Task: estimate the ωB97X-D3(BJ) result for gaseous AsO(OH)2⁻ (singlet, anion of: dihydroxooxoarsenic).
Answer: Hirshfeld charge q(As) 0.18 e, partial charge (Hirshfeld) of the lone O on central As -0.60 e and Hirshfeld charge per hydroxo ligand -0.29 e